Computed values

Calculations on EtCOOH adsorbed on α-quartz SiO2(0001) with 9.7 geminal silanols per nm² (coverage 0.70 per nm², intact) with r2SCAN+rVV10 (remark: this method missed its lab check) yield a ΔE_ads (negative means binding) of -0.76 eV.
With RPA+rSE@PBEsol//r2SCAN+rVV10, we obtain for SiMe3(NMe2) adsorbed on Si(100)-(2×1), with one OH and one H on each dimer, and every OH on the same side of the row (undissociated, 0.85 molecules/nm²) (remark: not checked against measurements) a ΔE_ads (negative means binding) of -0.80 eV.
Calculations on hexafluoroacetylacetone (enol) adsorbed on bare α-Al2O3(0001) (undissociated, 0.73 molecules/nm²) with RPBE-D3//r2SCAN+rVV10 (remark: not checked against measurements; at best metastable, as a reacted form is lower in r2SCAN+rVV10; a bond of the surface opens) yield a ΔE_ads (negative means binding) of -1.01 eV.